the loss of one Cl atom from adsorbed MoCl₄ to the Mo(110) surface, leaving MoCl₃* and Cl*, at an oxygen precoverage of 6.2 atoms per nm² (in-plane cell area 1.12 nm²) was studied in harmonic transition-state theory on rev-vdW-DF2 (remark: this method missed its lab check on clean surfaces' barriers; the layer rearranges into a higher form than its reference, and a lower one may exist; it may split as it lands; may be too fast, as any rise to the separated fragments isn't counted), where its log10 of the forward rate constant in s⁻¹ at 200 °C equals 8.4, its log10 of the forward rate constant in s⁻¹ at 300 °C equals 9.1 and its log10 of the forward rate constant in s⁻¹ at 400 °C equals 9.7.